Calculated properties

(100) surface of TiN, initially bare, where 11.2 N per nm² are each replaced by 2 O, recoil ejection of TiO from the surface, collective kick of the TiO unit (shared ligands in) along the surface normal, outward, 4 Ti–O and 2 O–Ti bonds to the surface, Ti at −0.44 Å relative to the highest atom, 0.71 nm² cell, 0 K, one 11.08 eV trajectory / r2SCAN molecular dynamics / kinetic energy of the TiO along the normal (at 111.62 fs) 0.76 eV / kinetic energy of the TiO along the normal (at 148.1 fs) 0.52 eV / kinetic energy of the TiO along the normal (at 190.21 fs) 0.41 eV